Crystal	Symmetry	Case	Method	Remark	Result
TaAl3	I4/mmm	D022 structure, under a constant hydrostatic pressure of 8 GPa, in shear on (001) along [010], other stresses relaxed, stress and strain counted from the hydrostatic state	r²SCAN	-	length of the most stretched Ta–Al bond at 17.5% shear strain 3.158 Å; length of the most stretched Ta–Al bond at 21% shear strain 3.244 Å
acid hydrolysis of the Si-O bond in Si(OH)3-OH by aqueous H3O⁺	-	4 further explicit waters, etchant at 1 mol/L, associative path	r2SCAN-D4/SMD//B3LYP-D4	this method missed its lab check; probably too high, as the hydronium must stay beside the bond	Gibbs free energy barrier at 25 °C (largest rise from the reactants or any preceding minimum) 60.4 kJ/mol; log10 of the Eyring rate constant per bond (s⁻¹) at 25 °C and 1 M etchant 2.2
Ti5Si3	P63/mcm	cadmium diffusion via vacancies, on Ti's site, paired with a vacancy of Ti	r²SCAN	this method missed its lab check; an upper bound	activation energy for diffusion with a frozen-in vacancy concentration 2.54 eV
polar orthorhombic (Pca21) ZrO2 with La on 9.38% of the cation sites and V on 9.38% of the cation sites	-	stress-free, one quasi-random Zr26La3V3O64 cell, single domain, axis 1 the long one and 3 along the polarization as counted from fluorite	r2SCAN+rVV10	not checked against measurements; the polar phase is strongly distorted; uncertain, as one strain is very soft	piezo coefficient d33 -0.7 pm/V; piezo coefficient d31 -23.1 pm/V; piezo coefficient d32 -8.1 pm/V; piezo coefficient d15 -16.9 pm/V; piezo coefficient d24 16.5 pm/V
amorphous Si36O75H6 cell representing SiO2 with one OH per six silicon atoms	-	reaction Si-O + CH3OH → Si-OCH3 + H-O of one molecule with one Si-O bond, at one 1.62 Å bond picked as typical, with the attacked Si bonded to 4 O, and the leaving O to 2 Si at an angle of 128° to the bond, with the molecule beside it, before it reacts	r2SCAN+rVV10	the glass is a bond-switching model	interatomic distance from the attacked Si center to the leaving-group O 1.62 Å; distance of the molecule's oxygen atom from the attacked silicon atom 2.85 Å; O(molecule)–H(transferred) distance 0.98 Å; d(O_leaving–H_transferred) 2.73 Å
amorphous indium gallium zinc oxide with an atomic ratio of In:Ga:Zn = 1:4:1	-	O atom (neighbours Ga at 1.84 Å (which has 4 O), Ga at 1.87 Å (4 O), Zn at 2.00 Å (4 O), In at 2.34 Å (5 O)), defect-free, quenched sample 5, 1 eV broadening, energy scale calibrated to ZnO's measured peak	r2SCAN with half a core hole	not checked against measurements; a learned potential made the glass	absolute height of the 1st of 2 peaks in the oxygen K-edge absorption spectrum 1.09 Mb; oxygen K-edge photoabsorption cross section at peak 2 of 2 1.03 Mb
Rh	Fm-3m	tin impurity atom on the (111) facet, unreconstructed, with the B step (close-packed, with a triangular microfacet), on the vicinal (332) surface with terraces 12.3 Å wide, one Sn per 8.0 Å of step, with Sn attached to the step as an adatom	PBEsol	converged only to about 0.04 eV	work function change relative to the clean surface 0.00 eV
cubic Y2O3	-	silicon dopant on an yttrium site, on the Y site with 6 O neighbours at a mean 2.28 Å, net spin 0 μB at charge -1 and 1 μB at charge -2, in a metastable form at charge -1	r²SCAN	it has rearranged away from the named sites; such barriers missed their lab check, and real ones can be far lower	height of the crossing point above the initial-state minimum in the configuration coordinate diagram, electron capture at q = -1 0.03 eV; E_b (Marcus), electron capture, q = -1 0.03 eV
Mo	Im-3m	adsorbed atomic Br on the (110) surface, unreconstructed, with the step along [1-11], on the vicinal (5 4 -1) surface with terraces 11.5 Å wide, one Br per 8.1 Å of step, with Br at the step, bonded to 2 Mo of the step's edge and 1 Mo of the terrace	PBEsol	-	vertical distance above the unrelaxed step edge 1.96 Å; lateral offset from the unrelaxed step edge toward the lower terrace -0.75 Å; minimum Br-Mo distance 2.60 Å
Nb2N	P-31m	manganese diffusion via vacancies, on Nb's site, paired with a vacancy of Nb, rich limits set by the pure elements or spontaneous vacancies, ignoring other compounds	RPBE on r2SCAN geometries	the same calculation in r2SCAN missed its lab check; diffusion in real samples may be far faster	Q with thermal equilibrium vacancies (Nb-rich limit) 5.10 eV; Q with thermal equilibrium vacancies (N-rich limit) 3.88 eV
monoclinic HfO2	-	pair made of an aluminum dopant on a hafnium site and an aluminum dopant on a hafnium site, net spin 2 μB at charge +2 and 1 μB at charge +1	DD-r2SCAN	the same atoms are lower as another defect; such values missed their lab check	E_em for electron capture at q = +2 (vertical, if radiative) 4.14 eV
alpha-Al2O3	-	nickel interstitial, charge -1, spin 1/2, about C1 symmetry, nucleus: Al with 6 O at 1.91 to 2.01 Å and 1 Ni at 2.22 Å, 2.22 Å from the atom with the most spin	PBEsol on HSE06 geometries	this charge is never the stable one	²⁷Al nuclear quadrupole coupling constant (NQCC) -6.51 MHz; ∫(ρ↑ − ρ↓) dV over the atom's Voronoi cell 0.041 electrons
gas-phase dissociation Hf(OMe)4(SMe2)⁺ → Hf(OMe)3(SMe2)⁺ + OCH3	-	-	ωB97M-V//ωB97X-D3(BJ)	not checked against measurements	energy change on dissociation at 0 K 1.34 eV
amorphous In-Zn-O with In:Zn = 5:1	-	O atom (bonded to 4 In; 3.52 Å from the defect) at interstitial H (charge -1; as a hydroxyl; nearest metals Zn at 2.4 Å, In at 2.6 Å, In at 2.6 Å, In at 2.7 Å and In at 2.9 Å)	r²SCAN	such values missed their lab check; a learned potential made the glass; metals trap two of the electrons, and in HSE06 such forms are almost never as stable as charge +1; includes a lasting rearrangement of the glass	nuclear quadrupole coupling constant C_Q of ¹⁷O 3.17 MHz; EFG asymmetry parameter η 0.87
zinc blende Zn0.67Mg0.33O with Be on 4.17% of the cation sites	-	stress-free, one quasi-random Zn30Mg16Be2O48 cell	r2SCAN+rVV10	-	effective coordination number around O 3.9; mean bond length of oxygen atoms 1.944 Å
MeOH adsorbed on Pt(111), with a quarter layer of O in fcc hollows (2×2)	-	coverage 0.94 per nm², intact	r2SCAN+rVV10	-	q_ads (Bader, net) 0.12 e; ΔΦ -0.80 eV
polar orthorhombic (space group No. 29) HfO2 with Sr on 3.12% of cation sites, compensating V_O on 1.56% and uncompensated V_O on 1.56% of O sites	-	stress-free, one quasi-random Hf31SrO62 cell	PBEsol	not checked against measurements	average clamped static dielectric constant 22.6; tr(ε_∞)/3 5.26; static dielectric constant along the long a axis at fixed strain 20.2; ε_22^S (static) 24.3; ε_33^S (static, polar axis c) 23.2
diamond cubic Si	Fd-3m	As on Si's site next to Se on Si's site, in its lowest form at each charge	r²SCAN	-	min eig(P_ij), elastic dipole tensor, q = +1, E_F − E_VBM = 0 (positive for expansion) 0.9 eV; second-largest principal value of the elastic dipole tensor P_ij at q = +1 with the Fermi level at the valence band edge (positive sign for expansion) 0.9 eV; P_max(q = +1, E_F = E_VBM), largest eigenvalue of the elastic dipole tensor (positive = expansion) 14.4 eV
Si-doped polar orthorhombic Hf0.25Zr0.75O2 (Pca2₁) with Si on 3.12% of cation sites	-	stress-free, one quasi-random Zr24Hf7SiO64 cell	LDA	not checked against measurements	bulk modulus (Voigt–Reuss–Hill average) 218 GPa; shear modulus G (VRH) 104 GPa
elementary step Si2H6(ads) + Cl(ads) → SiH3SiH2(ads) + HCl(ads) on Si-terminated NbSi2(10-12) at a precoverage of 9.1 Cl nm⁻²	-	1.53 nm² cell	RPBE//rev-vdW-DF2	the surface itself rearranges; the layer rearranges into a lower form than its reference; the layer rearranges into a higher form than its reference, and a lower one may exist; an adsorbed state may be short-lived; the layer has a lower arrangement that the search missed; the barrier may be too high, as the path starts above the reactants' lowest state; the search may have missed a lower arrangement of the layer; may include a further rebuilding of the surface	activation barrier for the back reaction starting from separately adsorbed products 1.38 eV
amorphous Ga-Zn oxide (Ga:Zn = 5:1)	-	Zn atom (bonded to 4 O; 3.48 Å from the defect) at interstitial H (charge +1; as a hydroxyl; nearest metals Ga at 2.4 Å, Ga at 2.4 Å, Ga at 2.8 Å, Ga at 3.0 Å and Ga at 3.1 Å)	r²SCAN	not checked against measurements; a learned potential made the glass; without the cell's charged background, about 0.2 eV higher per unit of positive charge; with the core hole its sign may differ	Zn 1s binding energy shift in the initial-state approximation, relative to the Zn mean in the pristine film 0.13 eV; initial-state Zn 1s core-level binding energy shift relative to the same atom in the defect-free structure 0.44 eV
splitting of Al(CH3)ClF* into AlClF* + CH3* on the mixed aluminum/ruthenium-terminated RuAl(110) surface	-	-	rev-vdW-DF2	-	Al-C bond length in the transition state (breaking bond) 2.31 Å; modulus of the imaginary harmonic frequency of the transition structure on a rigid slab 130 cm^-1; net adsorbate charge at the transition state from Bader analysis 0.12 e; zero-point energy contribution to the forward activation barrier -0.02 eV
reaction Ir(CH2CHCHCH2)(Cp)* → Ir(cyclo[CCHCHCHCH])(CH2CHCHCH2)* + H* on Ir(211)	-	-	RPBE//rev-vdW-DF2	-	activation energy from the adsorbed reactant 0.35 eV; transition-state energy relative to the gas-phase reactant -1.49 eV
GaN	-	pair made of a beryllium dopant on a gallium site and a silicon dopant on a gallium site, charge 0, Cs symmetry, atom: the defect's Be, with 4 N as neighbours	r²SCAN	-	highest single-atom vibrational wavenumber with all other atoms frozen 588 cm^-1; second-highest vibrational wavenumber from the single-atom partial Hessian (all other atoms frozen) 562 cm^-1; single-atom vibrational frequency in the softest direction with all other atoms frozen 439 cm^-1
gaseous Ga(AsH3)	-	name: (arsine)gallium	binary-encounter-Bethe (BEB) theory on G0W0 levels//ωB97X-D3(BJ)	not checked against measurements	electron ionization (EI) cross-section peak energy 52 eV
reaction H2* + Cl* → HCl* + H* on Si-terminated NiSi2(111) precovered with 9.5 Cl per nm²	-	1.15 nm² cell	rev-vdW-DF2	this method missed its lab check on clean surfaces' barriers; the surface itself rearranges; the barrier may be too high, as the path starts above the reactants' lowest state; the layer rearranges into a higher form than its reference, and a lower one may exist; DFT didn't follow the whole path	activation barrier from reactants adsorbed at infinite separation 1.90 eV; activation barrier for the back reaction starting from separately adsorbed products 1.89 eV
amorphous In-Ga-O with In:Ga = 2:1	-	In atom (bonded to 6 O; to 5 O without the defect; 2.80 Å from the defect) at interstitial H (charge -1; as a hydroxyl; nearest metals Ga at 2.5 Å, In at 2.7 Å, In at 2.8 Å, In at 3.0 Å and In at 3.1 Å)	r²SCAN	not checked against measurements; a learned potential made the glass; it may ionize in a larger cell; metals trap two of the electrons, and in HSE06 such forms are almost never as stable as charge +1; includes a lasting rearrangement of the glass; without the cell's charged background, about 0.2 eV higher per unit of positive charge; with the core hole its sign may differ	In 1s binding energy shift in the initial-state approximation, relative to the In mean in the pristine film -0.10 eV; initial-state In 1s core-level binding energy shift relative to the same atom in the defect-free structure -0.01 eV
clean Al(111)	-	ordered monolayer of the phosphonic acid C11H25O4P (R-PO(OH)2 → RPO3H* + ½ H2, R = 11-hydroxyundecyl), 3.63 molecules per nm², 1 per cell	BEEF-vdW on rev-vdW-DF2 geometries	not checked against measurements	substrate workfunction (WF) before SAM deposition 4.29 eV
α-SnO	-	tantalum dopant on a tin site	DD-RSH-CAM	an unsure finite-size correction; spin-orbit coupling matters here, and is left out; less sure for a partly filled d or f shell; a charge may not be stable; the host's gap may be too wide; this method missed its lab check	(+2/+1) thermodynamic transition level above the valence band edge 0.25 eV
gaseous Hf(NMe2)3(SMe)⁺	-	doublet, cation of: tris(dimethylamido)(methanethiolato)hafnium	ωB97X-D3(BJ)	-	min. Hf-N distance (centre to ligand) 1.995 Å; longest center-to-ligand Hf–N distance 2.244 Å; distance between Hf and S 2.401 Å; N-Hf-N bond angle (min.) 100 deg; maximum N–Hf–N valence angle 112 deg; N-Hf-S bond angle (min.) 105 deg
AlH(CH3) adsorbed on Al/Sc-terminated Al3Sc(111) precovered with 2.5 (MeCp) per nm²	-	2.03 nm² cell	RPBE//rev-vdW-DF2	the same calculation in rev-vdW-DF2 missed its lab check on clean surfaces; the surface itself rearranges; may include a further rebuilding of the surface	formation energy relative to Al(s) and CH4(g) 0.62 eV
interstitial C near the interface of SiO2 on 4H-SiC(1-100)	-	5.1 Å into the amorphous SiO2 from interface 2, bonded to 1 O + 1 Si at charge +2, bonded to 1 O + 2 Si at charge -2	HISS	one site in one model; one charge is only metastable; includes a wider rearrangement of the stack; its depth differs with its charge; the same calculation in HSE06 missed its lab check	defect level (0/-1) above E_V of 4H-SiC 4.02 eV; defect level (-1/-2) above E_V of 4H-SiC 5.12 eV